Nb(CH2)(CH3)2Cl2(ads) → Nb(CH3)2Cl2(ads) + CH2(ads) on NbSi2(10-12) with Si termination by rev-vdW-DF2 (remark: this method missed its lab check; a bond is so stretched that an adsorbate may be little more than its pieces; the barrier may be far too high, as the path may not begin at the reactant's lowest pose) → activation barrier from the adsorbed reactant 1.22 eV
BH2N(CH3)2* fragmentation step giving N(CH3)2* + BH2* on an Mo(111) slab by optB88-vdW//rev-vdW-DF2 (remark: the same calculation in rev-vdW-DF2 missed its lab check) → activation barrier from the adsorbed reactant 0.55 eV, energy of the transition state relative to the gas-phase reactant -1.24 eV
*CH2CHCHCH2O → *CH2CHCHCH2 + *O over Ru(10-11) by RPBE//rev-vdW-DF2 → activation barrier from the adsorbed reactant 0.75 eV
the reaction CH3CH(CH3)N* → CH3C(CH3)N* + H* on Ni(111) by optB88-vdW//rev-vdW-DF2 (remark: the same calculation in rev-vdW-DF2 missed its lab check) → activation barrier from the adsorbed reactant 0.84 eV
*AlHI2 → *AlI2 + *H over Cu(111) by RPBE//rev-vdW-DF2 → activation barrier from the adsorbed reactant 0.01 eV, energy of the transition state relative to the gas-phase reactant -0.91 eV
the reaction CHCCH* → CHCC* + H* on Mo/Si-terminated tetragonal MoSi2(110) by rev-vdW-DF2 (remark: this method missed its lab check; a much lower path may exist) → activation barrier from the adsorbed reactant 1.64 eV
the reaction CH2CH* → CH2C* + H* on Si-terminated TiSi(210) (axes b < c < a) by rev-vdW-DF2 (remark: this method missed its lab check) → activation barrier from the adsorbed reactant 0.85 eV
HfSi(210) surface reaction HfCl2* → HfCl* + Cl* (Si-terminated slab, cell edges b < c < a) by optB88-vdW//rev-vdW-DF2 (remark: the same calculation in rev-vdW-DF2 missed its lab check) → activation barrier from the adsorbed reactant 1.35 eV
*BHCl → *BCl + *H over Rh(211) by optB88-vdW//rev-vdW-DF2 (remark: the same calculation in rev-vdW-DF2 missed its lab check) → activation barrier from the adsorbed reactant 0.03 eV
reaction NiCp(NO)* → Ni(NO)* + (Cp)* on Si-terminated NiSi2(111) by rev-vdW-DF2 (remark: this method missed its lab check) → activation barrier from the adsorbed reactant 0.23 eV, energy of the transition state relative to the gas-phase reactant -1.31 eV
*CH3CC → *CH2CC + *H on the Al/Rh-terminated RhAl(110) facet by rev-vdW-DF2 (remark: this method missed its lab check) → activation barrier from the adsorbed reactant 1.20 eV
the reaction SiCl2OC(CH3)(CHC(CH3)(O))* → SiClOC(CH3)(CHC(CH3)(O))* + Cl* on Co/Si-terminated CoSi(100) by optB88-vdW//rev-vdW-DF2 (remark: the same calculation in rev-vdW-DF2 missed its lab check; the top lies below the separated reactants or products) → activation barrier from the adsorbed reactant 0.36 eV
SiI3N(CH3)2* dissociation to N(CH3)2* and SiI3* on the silicon-terminated (021) surface of C49-phase TiSi2 (a < c < b setting) by optB88-vdW//rev-vdW-DF2 (remark: the same calculation in rev-vdW-DF2 missed its lab check; only an estimate, as no saddle converged) → activation barrier from the adsorbed reactant 1.28 eV, energy of the transition state relative to the gas-phase reactant 0.31 eV
the reaction Rh(CH2CHCH2)(CO)* → Rh(CH2CHCH2)* + CO* on Si-terminated MnP-type RhSi(011) (axes b < a < c) by RPBE//rev-vdW-DF2 (remark: only an estimate, as no saddle converged) → activation barrier from the adsorbed reactant 1.43 eV
reaction Sc(Me-amd)Cp2* → ScCp2* + Me-amd* on Al/Sc-terminated Al3Sc(111), Me-amd: N,N'-dimethylacetamidinate by rev-vdW-DF2 (remark: this method missed its lab check; only an estimate, as no saddle converged) → activation barrier from the adsorbed reactant 0.24 eV, energy of the transition state relative to the gas-phase reactant -1.01 eV
the reaction Al(N(CH3)2)3* → Al(N(CH3)2)2* + N(CH3)2* on Al-terminated θ-CuAl2(001) by r2SCAN+rVV10//rev-vdW-DF2 (remark: the same calculation in rev-vdW-DF2 missed its lab check) → activation barrier from the adsorbed reactant 1.09 eV, energy of the transition state relative to the gas-phase reactant -1.83 eV
the reaction Ir(cyclo[C(CH2)CHCHCHCH])* → Ir* + cyclo[C(CH2)CHCHCHCH]* on Ir(211) by r2SCAN+rVV10//rev-vdW-DF2 (remark: the same calculation in rev-vdW-DF2 missed its lab check) → activation barrier from the adsorbed reactant 1.15 eV
SiClI3* → SiClI2* + I* on the Si-terminated TaSi2(10-12) surface by r2SCAN+rVV10//rev-vdW-DF2 (remark: the same calculation in rev-vdW-DF2 missed its lab check) → activation barrier from the adsorbed reactant 0.21 eV, energy of the transition state relative to the gas-phase reactant -0.48 eV
*Ti(NH3)Br3 → *Ti(NH2)Br3 + *H on the N/Ti-terminated TiN(100) facet by rev-vdW-DF2 (remark: this method missed its lab check) → activation barrier from the adsorbed reactant 0.47 eV
AlH2Br* → AlHBr* + H* on the Al-terminated Al3Ti(110) surface by rev-vdW-DF2 (remark: this method missed its lab check) → activation barrier from the adsorbed reactant 0.41 eV, energy of the transition state relative to the gas-phase reactant -1.55 eV
the reaction Mo(NH2)F2* → Mo(HF)(NH)F* on Mo/N-terminated β-Mo2N(001) by r2SCAN+rVV10//rev-vdW-DF2 (remark: the same calculation in rev-vdW-DF2 missed its lab check) → activation barrier from the adsorbed reactant 1.71 eV
reaction TaCp(NH)(CO)2* → TaCp(NH)(CO)* + CO* on N-terminated ε-TaN(10-11) by r2SCAN+rVV10//rev-vdW-DF2 (remark: the same calculation in rev-vdW-DF2 missed its lab check) → activation barrier from the adsorbed reactant 0.37 eV
surface reaction CH3NCH* → CH2NCH* + H* on the Si-terminated IrSi(011) surface (axes b < a < c) by r2SCAN+rVV10//rev-vdW-DF2 (remark: the same calculation in rev-vdW-DF2 missed its lab check) → activation barrier from the adsorbed reactant 1.48 eV
the reaction CH2NH* → CH2* + NH* on Pt(111) by r2SCAN+rVV10//rev-vdW-DF2 (remark: the same calculation in rev-vdW-DF2 missed its lab check) → activation barrier from the adsorbed reactant 1.84 eV, energy of the transition state relative to the gas-phase reactant -0.07 eV